[PBEsol] cubic ordered Na0.75Li0.25H (Pm-3m): theoretical band gap = 3.40 eV